Computed values

We ran r2SCAN+rVV10 on the hydroxylated (0001) surface of α-Al₂O₃ (15.3 bridging OH per nm²) after OH-to-Cl exchange of 10.2 per nm² (in-plane supercell area: 1.37 nm2) (remark: a rebuilt layer, which a real surface needn't reach) and found that its mean Bader charge before the modification (lifted surface Al bonded to 3 Cl of the added atoms) is 2.60 e and its mean Bader charge after the modification (lifted surface Al bonded to 3 Cl of the added atoms) is 2.50 e.
When the first transition state in the aqueous cleavage of the Si-N bond of Si(OH)3-NH2 (a cluster model of silicon nitride) by water (helped by acetic acid) (3 further explicit waters, etchant at 1 mol/L, associative path; at this point: Si-O forms and H transfer) is calculated with B3LYP-D4/C-PCM, the Si-N distance (bond to the leaving group) is 1.885 Å, the magnitude of the imaginary frequency is 128 cm-1, the Si-O distance (forming bond) is 2.326 Å and the angle between the forming bond and the bond to the leaving group is 178 degrees.
We ran transition-state theory on optB88-vdW//r2SCAN+rVV10 on the reaction O-H* + Ru(EtCp)2 → O-Ru(EtCp)* + EtCpH (Ru(EtCp)2 = bis(ethylcyclopentadienyl)ruthenium) at a full inhibitor layer of pyridine (bound by pyridine + H* → C5H6N*; 1.4 per nm²), less one molecule per cell, on amorphous TiO₂ surface with an OH density of 4.1 nm⁻² (10 Pa gas pressure, 1.46 nm² cell) (remark: not checked against measurements; one patch of a glass that a learned potential made; with estimated vibrations) and found that its log10 of the net rate per site in s⁻¹, ignoring competing reactions (150 °C) is -7.7, its log10 of the net rate per site in s⁻¹, ignoring competing reactions (250 °C) is -6.4 and its log10 of the net rate per site in s⁻¹, ignoring competing reactions (350 °C) is -5.6.
We ran rev-vdW-DF2 on the elementary step Al(CH₃)₂Cl* + CuI* → Al(CH₃)₂ClI* + Cu* on Al-terminated θ-CuAl₂(001) (remark: this method missed its lab check; only an estimate, as no saddle converged) and found that its activation barrier from the separately adsorbed reactants is 0.65 eV.
We ran r2SCAN+rVV10 on a single Mo adatom at a close-packed Mo(110) step with Bi occupying half of the edge sites in alternation (remark: this method missed its lab check on metal adatoms; the adatom is metastable, as it's lower once it enters or rearranges the surface; the slab's magnetism may be an artefact; the added element's arrangement is assumed) and found that its adsorption energy at the step's foot, from the free atom (negative if bound) is -5.020 eV.
When the reaction In-O + H2O → In-OH + H-O of one molecule with one In-O bond in InGaZnO₄ in non-crystalline form (at one 2.27 Å bond picked as typical, with the attacked In bonded to 6 O, and the leaving O to 2 Ga, 1 Zn and 1 In at angles of 95°, 96° and 96° to the bond) is calculated with transition-state theory on r2SCAN+rVV10 (remark: not checked against measurements; a learned potential made the glass; other bonds change too; the search is unsure in glasses with a metal; the attacked bond doesn't fully break; a higher saddle may lie on the way; no tunnelling or back reaction), the log10 of the rate per bond in s⁻¹ (in equilibrium with the gas at 1 bar, 400 °C) is -3.9 and the log10 of the rate per bond in s⁻¹ (in equilibrium with the gas at 1 bar, 900 °C) is -0.1.
We ran r2SCAN-D4//ωB97X-D3(BJ) on the gas-phase dissociation Si(nPr)Cl3 → Si(nPr)Cl2 + Cl (remark: not checked against measurements) and found that its bond dissociation energy at 0 K is 4.68 eV.
We ran a mean-field microkinetic model on r2SCAN+rVV10//rev-vdW-DF2 (worse than guessing on published processes) on thermal ALD of WSi₂ on Si-terminated tetragonal WSi₂(112) using WBr₅ and then Si₂H₆ (doses: 10 Pa for 2 s then 100 Pa for 10 s, with 5 s purges) (remark: this model missed its lab check; growth from the precursor alone may be false; some by-products' volatility is assumed; saturation is unsure, as dense layers rebuild the surface; a dose's limit may be the assumed depth at some temperatures) and found that its lowest temperature of the ALD window (scanned from 50 to 400 °C) is 325 °C and its highest temperature of the ALD window (scanned from 50 to 400 °C) is 400 °C.